## a-Al$_{0.5}$N$_{0.5}$, selenium incorporated on the aluminum site
HSE06 hybrid DFT results
remark: this method missed its lab check in oxides; a learned potential made the glass
1σ site-to-site variation in the vertical trap level above E$_V$, charge state change +2 to +1: 0.24 eV
1σ site-to-site variation in the vertical trap level above E$_V$, charge state change +1 to 0: 0.56 eV

## a-O$_{0.6667}$Ge$_{0.3333}$, carbon incorporated on the oxygen site
HSE06 hybrid DFT results
remark: this method missed its lab check; a learned potential made the glass; only 3 of 6 sites gave a value
1σ site-to-site variation in the vertical trap level above E$_V$, charge state change +1 to 0: 0.36 eV

## a-O$_{0.7143}$Ta$_{0.2857}$, cobalt interstitial
HSE06 hybrid DFT results
remark: this method missed its lab check; a learned potential made the glass; only 3 of 6 sites gave a value
1σ site-to-site variation in the vertical trap level above E$_V$, charge state change 0 to +1: 0.47 eV

## a-O$_{0.6}$Zn$_{0.2}$Sn$_{0.2}$, manganese incorporated on the tin site
HSE06 hybrid DFT results
remark: this method missed its lab check; a learned potential made the glass; only 3 of 6 sites gave a value
1σ site-to-site variation in the vertical trap level above E$_V$, charge state change +1 to 0: 0.66 eV

## a-O$_{0.6667}$Hf$_{0.1667}$Si$_{0.1667}$, nickel incorporated on the silicon site
HSE06 hybrid DFT results
remark: this method missed its lab check; a learned potential made the glass
1σ site-to-site variation in the vertical trap level above E$_V$, charge state change 0 to -1: 1.13 eV
1σ site-to-site variation in the vertical trap level above E$_V$, charge state change -1 to -2: 0.59 eV
1σ site-to-site variation in the vertical trap level above E$_V$, charge state change -2 to -1: 0.44 eV
1σ site-to-site variation in the vertical trap level above E$_V$, charge state change -3 to -2: 0.71 eV

## a-O$_{0.4545}$Hf$_{0.1818}$Si$_{0.1818}$N$_{0.1818}$, selenium incorporated on the oxygen site
HSE06 hybrid DFT results
remark: this method missed its lab check in oxides; a learned potential made the glass; often inside a band
1σ site-to-site variation in the vertical trap level above E$_V$, charge state change +1 to +2: 0.28 eV

## a-O$_{0.4545}$Si$_{0.3636}$N$_{0.1818}$, chlorine incorporated on the nitrogen site
HSE06 hybrid DFT results
remark: this method missed its lab check in oxides; a learned potential made the glass; HSE06 spreads holes too much in silica; only 2 of 6 sites gave a value
1σ site-to-site variation in the vertical trap level above E$_V$, charge state change +1 to +2: 0.34 eV
1σ site-to-site variation in the vertical trap level above E$_V$, charge state change +1 to 0: 0.53 eV

## a-O$_{0.6}$La$_{0.2}$Al$_{0.2}$, gold interstitial
HSE06 hybrid DFT results
remark: this method missed its lab check; a learned potential made the glass; only 2 of 6 sites gave a value
1σ site-to-site variation in the vertical trap level above E$_V$, charge state change +1 to 0: 0.31 eV